ωB97M-V//r²SCAN+rVV10 run on amorphous SiO₂ (1.4 free OH per nm²), ligand transfer O* + BBr3 → O-BBr2* + Br*, which hands Br to a top Si atom (originally bonded to 4 O), in-plane supercell area: 1.45 nm2 (remark: not checked against measurements; one patch of a glass that a learned potential made; the site is in a strained three-membered ring; the surface is metastable, as it has a lower form) finished: pre-reaction adsorption energy, negative for a bound state = -0.65 eV, energy of reaction, separated reactants to product = -2.01 eV
HSE06-D3(BJ)//r²SCAN+rVV10 run on (111) surface of silicon with one Cl atop every top-layer Si atom, etch step (*Si)3SiCl + F(g) → Si-F-Si, with the radical bridging the two atoms whose bond has parted (F• breaking the Si-Si back bond), in-plane supercell area: 1.15 nm2 (remark: not checked against measurements; the gas has taken charge in one state, which semilocal DFT tends to put too low) finished: pre-reaction adsorption energy, negative for a bound state = -0.26 eV
r²SCAN+rVV10 run on Ge(110):H (1 H per top Ge), etch step (*Ge)(*GeH)2Ge(CH3) + HF(g) → (*Ge)(*GeH)GeF(CH3) + *GeH2 (HF breaking the Ge-Ge chain bond), lateral cell size: 1.36 nm² (remark: not checked against measurements) finished: pre-reaction adsorption energy (negative = favorable) = -0.21 eV, relative energy of the product (separated reactants = 0) = 0.70 eV